Calculated properties

crystal & symmetry & functional & result \\
\hline
Pt$_{2}$ZrGe & Cmcm & r²SCAN & bare Drude plasma energy 3.90 eV; unscreened plasma energy (minimum over polarisation directions) 2.66 eV; lowest-energy plasmon 16.29 eV; solar absorptivity of the opaque material 48 %; light transmittance τ$_{v}$ of a 10 nm layer 18 %; hyperbolic bandwidth 0.00 eV \\
Mg$_{8}$Zn$_{2}$In & Immm & r²SCAN & interband contribution to ε$_{2}$ at 3 eV 6.5; interband contribution to ε$_{2}$ at 5 eV 1.1 \\